Calculated properties

formula; symmetry; method; calculated VBM–CBM gap [eV]
tetragonal BeCN2; I-42d; HSE06; 5.76